DFT results

| crystal | space group | case | method | result |
|---|---|---|---|---|
| Mn2Co3Al | Cmmm, #65 | +2.25% (100) biaxial strain | r2SCAN | density of states within about 0.2 eV of the Fermi energy 0.499 states/eV per atom; spin polarisation near the Fermi level 38.28 %; largest single-site spin moment (m_max) 3.083 Bohr magnetons; E_strain 14.54 meV atom⁻¹; average in-plane stress (tensile positive) 8.525 GPa |
| CoAl3 | P4/mmm | - | WC | density of states within about 0.2 eV of the Fermi energy 0.457 states/eV per atom; mean magnitude of the group velocity on the Fermi surface 5.784 10⁵ m/s |